Ni2SiO4 [Fd-3m] / r2SCAN+U+rVV10 / E_f: -2.04 eV per atom; vs expt.: formation enthalpy -328 kcal/mol (spinel, 298 K)
lithium antimonate [No. 161], treated as non-magnetic / r2SCAN+rVV10 / E_f: -1.90 eV per atom